Calculations on WGeSi [Cmcm, No. 63] with PBEsol yield an electronic DOS in a window of about ±0.2 eV centered on the Fermi energy of 0.156 states/eV per atom.

With PBEsol, we obtain for a (11-20) thin film of bismuth (~9 Å thick, outermost Bi replaced by Sn) an electronic DOS in a window of about ±0.2 eV centered on the Fermi energy of 0.641 states/eV per atom.

With PBE, we obtain for the (010) surface of Ta4WC5 [Immm] (6.6 Å film) an electronic DOS in a window of about ±0.2 eV centered on the Fermi energy of 0.439 states/eV per atom.

Calculations on the (1 0 0) lutetium nickel borocarbide surface [I4/mmm, No. 139] (5.2 Å thick) with PBE yield an electronic DOS in a window of about ±0.2 eV centered on the Fermi energy of 0.577 states/eV per atom.

With rev-vdW-DF2, we obtain for PtTe [R-3m] an electronic DOS in a window of about ±0.2 eV centered on the Fermi energy of 0.480 states/eV per atom and a Fermi velocity averaged over the Fermi surface of 7.921 10⁵ m/s.

With r2SCAN, we obtain for the (100) surface of monoclinic CoGe [C2/m] (17.1 Å film) an electronic DOS in a window of about ±0.2 eV centered on the Fermi energy of 0.591 states/eV per atom.

Calculations on a (111) thin film of Ag$_3$Mg (thickness ≈ 9 Å) with PBEsol (remark: doubtful) yield an electronic DOS in a window of about ±0.2 eV centered on the Fermi energy of 0.479 states/eV per atom.

With PW91, we obtain for the (1 1 1) L12 LiAu$_3$ surface (6.9 Å thick) (remark: doubtful) an electronic DOS in a window of about ±0.2 eV centered on the Fermi energy of 0.415 states/eV per atom.

With r2SCAN, we obtain for the (001) surface of tetragonal WSi2 [I4/mmm] (11.8 Å film) an electronic DOS in a window of about ±0.2 eV centered on the Fermi energy of 0.372 states/eV per atom.

With r2SCAN, we obtain for the (1 0 0) NiPtTi$_2$Si$_2$ surface [Pmn2$_1$, No. 31] (3.7 Å thick) an electronic DOS in a window of about ±0.2 eV centered on the Fermi energy of 0.714 states/eV per atom.

With r2SCAN, we obtain for the (0 1 0) Al$_2$GaLa$_2$As surface [Imm2, No. 44] (6.5 Å thick) an electronic DOS in a window of about ±0.2 eV centered on the Fermi energy of 0.520 states/eV per atom.

With PBE, we obtain for the (0 0 1) MnP-type nickel monosilicide surface (11.2 Å thick) an electronic DOS in a window of about ±0.2 eV centered on the Fermi energy of 0.405 states/eV per atom.

With PBEsol, we obtain for the (0 0 1) Zintl phase sodium thallide surface (5.6 Å thick) (remark: doubtful) an electronic DOS in a window of about ±0.2 eV centered on the Fermi energy of 0.754 states/eV per atom.

Calculations on L11 CuNi [R-3m, No. 166] with optB86b-vdW (remark: doubtful) yield an electronic DOS in a window of about ±0.2 eV centered on the Fermi energy of 0.813 states/eV per atom, a degree of spin polarisation around E$_F$ of -16.70 % and a maximum site-projected spin moment of 0.133 μB.

With LDA, we obtain for the (0 0 1) TiTa$_2$C$_3$ surface [Immm, No. 71] (14.0 Å thick) an electronic DOS in a window of about ±0.2 eV centered on the Fermi energy of 0.336 states/eV per atom.

Calculations on the (0 1 0) IrGe surface [Pnma, No. 62] (7.1 Å thick) with WC yield an electronic DOS in a window of about ±0.2 eV centered on the Fermi energy of 0.514 states/eV per atom.